Computed values

According to r²SCAN, NaBa3O2 (Pmmn, orthorhombic) (remark: the magnetic order is undecided) has a magnetization M of 0.07 μB per atom.
According to HSE06, Li2CuTaSe4 (P-42m, tetragonal) has a calculated Eg of 2.82 eV.
According to linear response in r²SCAN, LiTb3Ir2 (P-3m1, trigonal) has an electron-phonon coupling strength of 0.26.
According to r²SCAN, Sc2WC3 (P3112, trigonal) has a magnetization M of 0.00 μB per atom.